Calculations on NpVI6 (#162) with r2SCAN+U+rVV10 yield an in-plane (ab) electron effective mass of 29 mₑ and an effective mass of electrons along the crystallographic c axis of 2.1 mₑ.
With r²SCAN, we obtain for KLiPO3F·H2O (#14) an electron effective mass at 8° from the normal to the bc plane of 0.57 mₑ and an electron effective mass perpendicular to that direction of 0.54 mₑ.
Calculations on W2MoTe4Se2 (#187) with r2SCAN+rVV10 yield an in-plane (ab) electron effective mass of 0.46 mₑ.
With r2SCAN+rVV10, we obtain for C8H20Br4N2Pb (#14) an electron effective mass along the b axis of 0.29 mₑ and an effective mass of electrons along the crystallographic c axis of 0.32 mₑ.
With r²SCAN, we obtain for BaGaAsO (#186) an in-plane (ab) electron effective mass of 0.083 mₑ and an effective mass of electrons along the crystallographic c axis of 5.6 mₑ.
Calculations on Tm(OH)2Cl (#11) with r2SCAN+rVV10 yield an electron effective mass along the b axis of 0.80 mₑ, an effective electron mass at 8° to the [101] direction of 0.85 mₑ and an effective electron mass at 12° to the [10−1] direction of 1.9 mₑ.
With r2SCAN+rVV10, we obtain for AuInTe2 (I-42m) an in-plane (ab) electron effective mass of 0.28 mₑ and an effective mass of electrons along the crystallographic c axis of 0.34 mₑ.
Calculations on Tl4Dy3BiS8 (#166) with r2SCAN+rVV10 yield an in-plane (ab) electron effective mass of 0.44 mₑ and an effective mass of electrons along the crystallographic c axis of 0.35 mₑ.
Calculations on Rb4CuAuAs2 (#12) with r2SCAN+rVV10 yield a conduction-band effective mass at 12° from the c axis of 0.26 mₑ, an electron effective mass along the b axis of 0.60 mₑ and an electron effective mass at 12° from the normal to the bc plane of 0.78 mₑ.
With r2SCAN+U, we obtain for CuCrF5 (#15) an effective electron mass along a* of 1.8 mₑ, an effective mass of electrons along the crystallographic c axis of 3.8 mₑ and an electron effective mass along the b axis of 4.1 mₑ.
With r2SCAN+rVV10, we obtain for RbPaAs2 (#166) an in-plane (ab) electron effective mass of 11 mₑ and an effective mass of electrons along the crystallographic c axis of 4.5 mₑ.
Calculations on AgAsS2O8 (#148) with r²SCAN yield an in-plane (ab) electron effective mass of 0.73 mₑ and an effective mass of electrons along the crystallographic c axis of 1.1 mₑ.
With r²SCAN, we obtain for YSb5O12 (#166) an in-plane (ab) electron effective mass of 1.4 mₑ and an effective mass of electrons along the crystallographic c axis of 1.8 mₑ.
With r2SCAN+rVV10, we obtain for C15H11ClN4 (#2) an effective electron mass at 19° to the b* axis of 3.8 mₑ, an effective electron mass at 6° to the [111] direction of 5.9 mₑ and an electron effective mass at 20° from the normal to the bc plane of 22 mₑ.
With r2SCAN+rVV10, we obtain for RbSiH (#11) an electron effective mass along the b axis of 0.12 mₑ, an electron effective mass me* at 9° from the (001) normal of 0.71 mₑ and a conduction-band effective mass at 9° from the a axis of 2.0 mₑ.
Calculations on LaCrO4(OH) (P21/c) with r²SCAN yield a conduction-band effective mass at 2° from the a axis of 2.4 mₑ, an electron effective mass along the b axis of 3.5 mₑ and an electron effective mass me* at 2° from the (001) normal of 11 mₑ.